Calculated properties

PBEsol gives Si: silicon with 3 B and 1 Ga added, and 3 Si removed, structure 54de44 an energy from the start of 0.07 eV.